DFT results

| formula | case | theory | ZPE(TS) − ZPE(adsorbed state) [eV] | ZPE correction to the apparent activation barrier, measured from the separated reactants [eV] | zero-point correction to the co-adsorption energy of both molecules before reaction [eV] | zero-point vibrational energy (ZPVE) correction to the reaction energy between separated reactants and separated products [eV] |
|---|---|---|---|---|---|---|
| α-cristobalite SiO₂(101) with single silanols (one OH per surface Si) at 4.9 per nm² | reaction O-GaMe2* + H2O + H2O → O-GaMe(OH)* + CH4 + H2O (co-reactant's ligand exchange; following O-H* + GaMe3 → O-GaMe2* + CH4; the grafted Ga is bonded to one O and one OH of the surface), 1.63 nm² surface cell | r²SCAN+rVV10 | -0.15 | 0.09 | 0.24 | 0.03 |